Computed values

When a thin film exposing the (001) face of Ca1 Co4 Sn6 (approximately 9 Å thick, indexed in the unit cell of the ordered structure) is calculated with LDA, the density of states within about 0.2 eV of the Fermi level is 0.456 states/eV per atom. We ran HSE06 on the (110) surface of YAg2Al2 (P4/nmm) (8.5 Å film) and found that its density of states within about 0.2 eV of the Fermi level is 0.412 states/eV per atom. When the (11-20) surface of CoAu2AgIn (P3m1) (6.5 Å film) is calculated with GGA-PBEsol, the density of states within about 0.2 eV of the Fermi level is 0.837 states/eV per atom, the spin polarisation near the Fermi level is -60.75 % and the largest spin moment on one atom is 1.730 μB. When a thin film exposing the (001) face of silver nickel oxide (AgNiO₂) (~7 Å thick, indexed on the ordered crystal's axes, outermost Ag replaced by Au) is calculated with HSE06, the density of states within about 0.2 eV of the Fermi level is 0.067 states/eV per atom, the spin polarisation near the Fermi level is 36.52 % and the largest spin moment on one atom is 1.035 μB. We ran GGA-PBEsol on the (001) surface of Y1 Zn6 Zr5 (No. 71) (film thickness 14.1 Å) and found that its density of states within about 0.2 eV of the Fermi level is 0.909 states/eV per atom. When the (110) surface of Ag2 Ba1 Sb2 (No. 129) (film thickness 4.8 Å) is calculated with r²SCAN+SOC, the density of states within about 0.2 eV of the Fermi level is 0.437 states/eV per atom. When the (100) surface of B1 C1 Co1 Zr1 (No. 129) (film thickness 5.0 Å) is calculated with vdW-DF3-opt1, the density of states within about 0.2 eV of the Fermi level is 0.715 states/eV per atom. When HfTa2N (P4/nmm) is calculated with r²SCAN, the density of states within about 0.2 eV of the Fermi level is 0.613 states/eV per atom. We ran HSE06 on the (101̄1) surface of Hf1 N4 Sc4 (No. 166) (film thickness 11.0 Å) and found that its density of states within about 0.2 eV of the Fermi level is 0.320 states/eV per atom. We ran HSE06 on Ag2 Ca3 Zn1 (No. 65) and found that its density of states within about 0.2 eV of the Fermi level is 0.685 states/eV per atom. We ran r²SCAN on the (110) surface of AuZn4Ga (P4/mmm) (4.8 Å film) (remark: doubtful) and found that its density of states within about 0.2 eV of the Fermi level is 0.393 states/eV per atom. We ran HSE06 on the (001) surface of Cr1 Hf2 N3 (No. 71) (film thickness 9.2 Å) and found that its density of states within about 0.2 eV of the Fermi level is 0.204 states/eV per atom, its spin polarisation near the Fermi level is 20.15 % and its largest spin moment on one atom is 2.707 μB. We ran r²SCAN+D3(BJ) on the (110) surface of Al5 Nb1 Rh4 (No. 123) (film thickness 6.3 Å) and found that its density of states within about 0.2 eV of the Fermi level is 0.583 states/eV per atom. We ran GAM on the (110) surface of Ir4 Ni1 Y5 (No. 123) (film thickness 7.1 Å) and found that its density of states within about 0.2 eV of the Fermi level is 0.642 states/eV per atom. When BaPt3 (R-3m) is calculated with vdW-DF3-opt1, the density of states within about 0.2 eV of the Fermi level is 0.529 states/eV per atom. We ran GGA-PBEsol on bct elemental tin (No. 139) and found that its density of states within about 0.2 eV of the Fermi level is 0.526 states/eV per atom and its mean Fermi velocity is 15.33 10⁵ m/s. We ran GGA-PBEsol on the (0001) surface of Mo6 Ta1 (No. 166) (film thickness 19.1 Å) and found that its density of states within about 0.2 eV of the Fermi level is 0.689 states/eV per atom. We ran r²SCAN on Co1 Ni2 Pd1 (No. 160) and found that its density of states within about 0.2 eV of the Fermi level is 1.016 states/eV per atom, its mean Fermi velocity is 3.375 10⁵ m/s, its spin polarisation near the Fermi level is -68.50 % and its largest spin moment on one atom is 2.070 μB. When Mo2 Se6 Ta1 (No. 8) is calculated with HSE06+D3(BJ), the density of states within about 0.2 eV of the Fermi level is 0.289 states/eV per atom. When the (110) surface of Te1 Zr3 (No. 123) (film thickness 10.5 Å) is calculated with HISS, the density of states within about 0.2 eV of the Fermi level is 0.685 states/eV per atom. We ran LDA on the (11-20) surface of Sc4InGeC2 (P-6m2) (4.9 Å film) (remark: doubtful) and found that its density of states within about 0.2 eV of the Fermi level is 0.424 states/eV per atom. We ran r²SCAN on the (100) surface of Ge2 Pt1 Zr2 (No. 127) (film thickness 9.8 Å) and found that its density of states within about 0.2 eV of the Fermi level is 0.569 states/eV per atom. When the (101) surface of Mo2 Nb1 W3 (No. 123) (film thickness 12.0 Å) is calculated with HSE06, the density of states within about 0.2 eV of the Fermi level is 0.479 states/eV per atom. When the (100) surface of Ag1 F4 Pd1 (No. 12) (film thickness 10.7 Å) is calculated with SOGGA, the density of states within about 0.2 eV of the Fermi level is 0.355 states/eV per atom.